{"compound": "ZnO (P63mc) at a doping level of 1.2×10²¹ cm⁻³ (2.78% substitution of Zn by Re)", "system": "periodic array of neutral dopants, at the undoped r2SCAN lattice, lowest competing form, site symmetry m", "method": "DFT (r2SCAN)", "remark": "not checked against measurements", "relative energy versus the ground-state form with site point symmetry 1 [eV]": 0.17, "mean NN distance d_NN of Re [Å]": 2.024, "smallest first-neighbour distance around rhenium [Å]": 1.842, "longest bond length around Re [Å]": 2.116, "displacement of the Re atom from its ideal lattice site [Å]": 0.56, "net magnetisation per impurity atom [μ_B]": 1.17}